{"compound": "orthorhombic Ca8Pt3Au2", "space_group": "Cmmm, no. 65", "method": "r²SCAN", "absorption cross section per unit volume of a small sphere in water from 400 to 700 nm [μm²/μm³]": 39, "absorption cross section per unit volume of a small sphere in water from 700 to 1350 nm [μm²/μm³]": 5.3}
{"compound": "tetragonal Ni9InSi2", "space_group": "P4/mmm, no. 123", "method": "r²SCAN", "absorption cross section per unit volume of a small sphere in water from 400 to 700 nm [μm²/μm³]": 18, "absorption cross section per unit volume of a small sphere in water from 700 to 1350 nm [μm²/μm³]": 2.7}
{"compound": "tetragonal Cu5Au2Si", "space_group": "I4/mmm, no. 139", "method": "r²SCAN", "absorption cross section per unit volume of a small sphere in water from 400 to 700 nm [μm²/μm³]": 23, "absorption cross section per unit volume of a small sphere in water from 700 to 1350 nm [μm²/μm³]": 3.6}
{"compound": "monoclinic HfNbPt4", "space_group": "C2/m, no. 12", "method": "r²SCAN", "absorption cross section per unit volume of a small sphere in water from 400 to 700 nm [μm²/μm³]": 6.9, "absorption cross section per unit volume of a small sphere in water from 700 to 1350 nm [μm²/μm³]": 5.1}
{"compound": "hexagonal Zr4InC2As", "space_group": "P-6m2, no. 187", "method": "r²SCAN", "absorption cross section per unit volume of a small sphere in water from 400 to 700 nm [μm²/μm³]": 15, "absorption cross section per unit volume of a small sphere in water from 700 to 1350 nm [μm²/μm³]": 6.0}
{"compound": "La2NiBi4", "space_group": "P-4m2", "method": "r2SCAN+rVV10", "absorption cross section per unit volume of a small sphere in water from 400 to 700 nm [μm²/μm³]": 19, "absorption cross section per unit volume of a small sphere in water from 700 to 1350 nm [μm²/μm³]": 5.9}
{"compound": "Eu3S4", "space_group": "I-43d", "method": "r²SCAN", "absorption cross section per unit volume of a small sphere in water from 400 to 700 nm [μm²/μm³]": 3.2, "absorption cross section per unit volume of a small sphere in water from 700 to 1350 nm [μm²/μm³]": 10}
{"compound": "hexagonal Y2MnCo3", "space_group": "P63/mmc, no. 194", "method": "r²SCAN", "absorption cross section per unit volume of a small sphere in water from 400 to 700 nm [μm²/μm³]": 16, "absorption cross section per unit volume of a small sphere in water from 700 to 1350 nm [μm²/μm³]": 4.3}
{"compound": "tetragonal Ba2Au3Zn4Al", "space_group": "P-4m2, no. 115", "method": "r²SCAN", "absorption cross section per unit volume of a small sphere in water from 400 to 700 nm [μm²/μm³]": 22, "absorption cross section per unit volume of a small sphere in water from 700 to 1350 nm [μm²/μm³]": 4.7}
{"compound": "BaRuAgP", "space_group": "P4/nmm", "method": "r²SCAN", "absorption cross section per unit volume of a small sphere in water from 400 to 700 nm [μm²/μm³]": 21, "absorption cross section per unit volume of a small sphere in water from 700 to 1350 nm [μm²/μm³]": 7.6}
{"compound": "Ti5Zn3", "space_group": "P4/mmm", "method": "r²SCAN", "absorption cross section per unit volume of a small sphere in water from 400 to 700 nm [μm²/μm³]": 15, "absorption cross section per unit volume of a small sphere in water from 700 to 1350 nm [μm²/μm³]": 3.9}
{"compound": "orthorhombic Sc2HfPd3", "space_group": "Cmmm, no. 65", "method": "r²SCAN", "absorption cross section per unit volume of a small sphere in water from 400 to 700 nm [μm²/μm³]": 29, "absorption cross section per unit volume of a small sphere in water from 700 to 1350 nm [μm²/μm³]": 6.7}
{"compound": "rhombohedral Sc4Rh2Pt", "space_group": "R-3m, no. 166", "method": "r²SCAN", "absorption cross section per unit volume of a small sphere in water from 400 to 700 nm [μm²/μm³]": 20, "absorption cross section per unit volume of a small sphere in water from 700 to 1350 nm [μm²/μm³]": 5.1}
{"compound": "tetragonal LaPt2SnSi", "space_group": "P4/nmm, no. 129", "method": "r²SCAN", "absorption cross section per unit volume of a small sphere in water from 400 to 700 nm [μm²/μm³]": 20, "absorption cross section per unit volume of a small sphere in water from 700 to 1350 nm [μm²/μm³]": 7.4}
{"compound": "orthorhombic Ba2NiIrIn4", "space_group": "Amm2, no. 38", "method": "r²SCAN", "absorption cross section per unit volume of a small sphere in water from 400 to 700 nm [μm²/μm³]": 21, "absorption cross section per unit volume of a small sphere in water from 700 to 1350 nm [μm²/μm³]": 6.5}
{"compound": "trigonal Mg3IrCu2", "space_group": "P-3m1, no. 164", "method": "r²SCAN", "absorption cross section per unit volume of a small sphere in water from 400 to 700 nm [μm²/μm³]": 20, "absorption cross section per unit volume of a small sphere in water from 700 to 1350 nm [μm²/μm³]": 2.8}
{"compound": "monoclinic Pd2GeSi", "space_group": "P21/m, no. 11", "method": "r²SCAN", "absorption cross section per unit volume of a small sphere in water from 400 to 700 nm [μm²/μm³]": 14, "absorption cross section per unit volume of a small sphere in water from 700 to 1350 nm [μm²/μm³]": 6.8}
{"compound": "tetragonal MgAuZn", "space_group": "I4mm, no. 107", "method": "r²SCAN", "absorption cross section per unit volume of a small sphere in water from 400 to 700 nm [μm²/μm³]": 13, "absorption cross section per unit volume of a small sphere in water from 700 to 1350 nm [μm²/μm³]": 4.2}
{"compound": "orthorhombic Ca6Pd5Ag", "space_group": "Cmmm, no. 65", "method": "r²SCAN", "absorption cross section per unit volume of a small sphere in water from 400 to 700 nm [μm²/μm³]": 39, "absorption cross section per unit volume of a small sphere in water from 700 to 1350 nm [μm²/μm³]": 3.1}
{"compound": "Y4SiTe2S", "space_group": "P2/m", "method": "r2SCAN+rVV10", "absorption cross section per unit volume of a small sphere in water from 400 to 700 nm [μm²/μm³]": 17, "absorption cross section per unit volume of a small sphere in water from 700 to 1350 nm [μm²/μm³]": 12}
{"compound": "orthorhombic Pd3Se", "space_group": "Immm, no. 71", "method": "r²SCAN", "absorption cross section per unit volume of a small sphere in water from 400 to 700 nm [μm²/μm³]": 15, "absorption cross section per unit volume of a small sphere in water from 700 to 1350 nm [μm²/μm³]": 5.8}
{"compound": "tetragonal Zr2AgSn", "space_group": "P4/mmm, no. 123", "method": "r²SCAN", "absorption cross section per unit volume of a small sphere in water from 400 to 700 nm [μm²/μm³]": 18, "absorption cross section per unit volume of a small sphere in water from 700 to 1350 nm [μm²/μm³]": 7.1}
{"compound": "orthorhombic TaFeNiRh", "space_group": "Pmmm, no. 47", "method": "r²SCAN", "absorption cross section per unit volume of a small sphere in water from 400 to 700 nm [μm²/μm³]": 7.4, "absorption cross section per unit volume of a small sphere in water from 700 to 1350 nm [μm²/μm³]": 2.7}
{"compound": "tetragonal LaSc4Zn5", "space_group": "P4/mmm, no. 123", "method": "r²SCAN", "absorption cross section per unit volume of a small sphere in water from 400 to 700 nm [μm²/μm³]": 18, "absorption cross section per unit volume of a small sphere in water from 700 to 1350 nm [μm²/μm³]": 6.8}